When Al3PAsSb in Cm (+4.5% shear strain between [010] and [001]) is calculated with r²SCAN-L, the computed band gap is 0.86 eV.
We ran HSE06 on rhombohedral Al3MoY2 in R-3m, rhombohedral and found that its computed band gap is 0.00 eV.